First-principles data

PBEsol on HSE06 geometries gives aluminum incorporated on the gallium sublattice complexed with nitrogen incorporated on the oxygen sublattice in ZnGaInO4 (P2/m) (Ga and Zn ordered in rows, charge +2, spin 1/2, on the O site with 2 Ga and 2 Zn at a mean 1.99 Å, about Cs symmetry, nucleus: Al with 4 O at 1.76 to 2.04 Å and 1 N at 1.85 Å, part of the defect, 1.85 Å from the atom with the most spin) (remark: the sign means little, as η is near 1) a ²⁷Al nuclear quadrupole coupling constant (NQCC) of 6.28 MHz.

r2SCAN with half a core hole gives an O atom (neighbours Ga at 1.83 Å (which has 4 O), Ga at 1.87 Å (4 O), In at 2.32 Å (6 O)) in amorphous phase of In-Ga-Zn-O with 2:2:1 cation stoichiometry (undefected host, quenched structure no. 1, broadening width 1 eV, energies corrected to reproduce the experimental peak in ZnO) (remark: not checked against measurements; a learned potential made the glass) an O K-edge absorption intensity at the top of peak 1 of 3 (as a cross section) of 0.84 Mb, a X-ray absorption cross-section σ at the 2nd of 3 O K-edge peaks of 1.23 Mb and a maximum cross-section of the 3rd of 3 peaks in the O K-edge absorption spectrum of 0.49 Mb.